Crystal; Case; Functional; Result
N2 on tetragonal WSi2(112) with Si termination; -; rev-vdW-DF2; length of the N–N bond in the adsorbed state 1.10 angstrom
N2* on Co/Si-terminated CoSi(100) precovered with 9.4 SiCl/nm²; simulation cell of 1.17 nm² in the surface plane; rev-vdW-DF2; length of the N–N bond in the adsorbed state 1.10 angstrom
N2O on Cu(111); -; rev-vdW-DF2; "length of the N–N bond in the adsorbed state 1.14 angstrom; intra-adsorbate N–O bond length 1.19 angstrom"